Simulation summary

compound  symmetry  system  functional  remark  result
Sr4ZnHg3O8  R-3m  -  DFT (LDA)  doubtful: it includes the strain energy of another functional's geometry  ΔH_mix relative to SrZnO2 (R-3m) and SrHgO2 (R-3m) 5.447 meV atom⁻¹
CdHg2S3  I-4m2  neutral S vacancy (next to 4 Hg), 30-atom cell  hybrid DFT (HSE06)  -  theoretical largest gap near EF 1.623 eV; theoretical HOMO-LUMO gap 1.623 eV
AgAuSc(100)  P4/nmm  8.8-Å-thick slab  hybrid DFT (HSE06)  -  theoretical energy band gap 0.00 eV
Al2Ga3PSb4(11-20)  R3m  6.4-Å-thick slab  AM05  -  ionization potential 4.74 eV
As3BGaIn  Imm2  cadmium substituting for indium, site fraction 1/5  MACE-MPA-0 (machine-learned potential)  -  ΔE_sub -0.01 eV
CrV4(10-11)  R-3m  6.9-Å-thick slab  DFT (r2SCAN)  -  workfunction 3.66 eV
PdTa2Te6  C2/m  freestanding sheet, 2 layers thick  r²SCAN+rVV10  -  mean distance to the closest neighbouring atom 2.715 Å; thickness t measured between outermost atomic centres 10.96 Å; average interlayer spacing 6.780 Å
AlLa3S7Ti  P63  selenium substituting for sulfur (site 3 of 3), site fraction 1/14  hybrid DFT (HSE06)  -  total spin moment per cell 4 Bohr magnetons; maximum atom-resolved spin moment 1.463 Bohr magnetons
Y3Ag8  C2/m  (100) surface, 9.1 Å film  DFT (r2SCAN)  -  average DOS within approximately ±0.2 eV of the Fermi level 0.554 states/eV per atom
Mo4S2TeSe5  Pm  -  PET-OMat-S (machine-learned potential)  doubtful: it includes the strain energy of another functional's geometry  formation energy per atom -0.66 eV per atom
CrTiV4(010)  C2/m  8.3-Å-thick slab  hybrid DFT (HSE06)  -  average DOS within approximately ±0.2 eV of the Fermi level 0.785 states/eV per atom
Cu4Mo(110)  I4/mmm  3.6-Å-thick slab  PET-OMat-S (machine-learned potential)  -  γ_surf 1.73 J m⁻²